First-principles data

At the r2SCAN level, an O atom (bonded to 1 In and 2 Ga; 2.95 Å from the defect) at interstitial H (charge +1; as a hydroxyl; nearest metals Ga at 2.4 Å, Zn at 2.4 Å, In at 3.1 Å, Ga at 3.3 Å and Ga at 3.3 Å) in underdense amorphous InGaZnO4 of density 5.24 g/cm³ (remark: not checked against measurements; a learned potential made the glass; without the cell's charged background, about 0.2 eV higher per unit of positive charge; with the core hole its sign may differ) shows an O 1s BE shift (initial state only) vs. mean O BE of the defect-free film of 0.18 eV and an O 1s BE shift (initial state only, same atom, defective minus pristine) of 0.00 eV.